We ran HLE16 on monoclinic MgGeO3 (P21/m) and found that its hole effective mass mh* harmonically averaged over directions is 4.661 mₑ.
When cubic ordered Na1.75Li0.25O (P-43m) is calculated with mBJ (remark: doubtful), the hole effective mass mh* harmonically averaged over directions is 3.617 mₑ.
We ran r²SCAN on AgBS2 (I-42d) (remark: doubtful) and found that its hole effective mass mh* harmonically averaged over directions is 0.817 mₑ.
When monoclinic PbCd3Se4 (Cm) is calculated with GGA-PBEsol, the hole effective mass mh* harmonically averaged over directions is 0.604 mₑ, the isotropic shear modulus μ (Hill approximation) is 10.34 GPa, the Young's modulus (Voigt–Reuss–Hill average) is 28.17 GPa, the ν (Hill average) is 0.362 and the speed of sound (longitudinal, polycrystalline) is 2.753 km s⁻¹.
We ran GGA-PBEsol on orthorhombic BaCaZnS3 (Cmcm) and found that its hole effective mass mh* harmonically averaged over directions is 0.574 mₑ.
When orthorhombic CdZn3SeTeS2 (Pmm2) is calculated with GLLB-SC (remark: doubtful), the hole effective mass mh* harmonically averaged over directions is 0.318 mₑ.
We ran SCAN on tetragonal BaTaNO2 (P4mm) (remark: doubtful) and found that its hole effective mass mh* harmonically averaged over directions is 1.415 mₑ.
We ran r²SCAN on monoclinic MgCuInTe3 (Cm) (remark: doubtful) and found that its hole effective mass mh* harmonically averaged over directions is 0.303 mₑ.
When monoclinic NaAlTe2 (C2) is calculated with DFT-LDA, the hole effective mass mh* harmonically averaged over directions is 1.044 mₑ.
We ran GGA-PBEsol on rhombohedral Li2TlAsBr6 (R-3) and found that its hole effective mass mh* harmonically averaged over directions is 0.530 mₑ, its isotropic shear modulus μ (Hill approximation) is 8.76 GPa, its Young's modulus (Voigt–Reuss–Hill average) is 22.20 GPa, its C11 is 34.27 GPa and its C12 is 10.49 GPa.
When monoclinic BaAgAuF6 (C2) is calculated with r²SCAN, the hole effective mass mh* harmonically averaged over directions is 1.808 mₑ.
When tetragonal InBN2 (P-4m2) is calculated with GGA-PBEsol, the hole effective mass mh* harmonically averaged over directions is 0.294 mₑ, the isotropic shear modulus μ (Hill approximation) is 114.5 GPa, the Young's modulus (Voigt–Reuss–Hill average) is 292.7 GPa, the C11 is 400.1 GPa and the C12 is 73.56 GPa.
When La3BiO3 (C2/m) is calculated with HSE (remark: doubtful), the hole effective mass mh* harmonically averaged over directions is 0.275 mₑ.
When orthorhombic AlVO4 (Cmcm) is calculated with r²SCAN, the hole effective mass mh* harmonically averaged over directions is 1.935 mₑ, the isotropic shear modulus μ (Hill approximation) is 75.23 GPa, the Young's modulus (Voigt–Reuss–Hill average) is 186.9 GPa, the frequency of the highest optical mode at Γ in the computed cell is 998.0 1/cm, the ν (Hill average) is 0.242 and the speed of sound (longitudinal, polycrystalline) is 7.790 km s⁻¹.
We ran r²SCAN on trigonal YAlP2 (P3m1) (remark: doubtful) and found that its hole effective mass mh* harmonically averaged over directions is 1.228 mₑ.
We ran HLE17 on Cu2CdSiSe4 (I-42m) and found that its hole effective mass mh* harmonically averaged over directions is 0.443 mₑ.